DFT results

## SrNbNO2 in #46, at 10 GPa
DFT-r2SCAN results
volume: 12.7 Å³/atom

## Hf4FeZn in #123
DFT-PBEsol results
formation energy: -0.18 eV/atom

## PtCuPS2 in #36
MS2 results
remark: doubtful: the gap is so narrow that the bands may be inverted
hole mass (harmonic mean over directions): 0.493 m_e

## LaCoNiGa5 in #5
HSE12 results
density of states within about 0.4 eV of the Fermi level: 0.271 states/eV per atom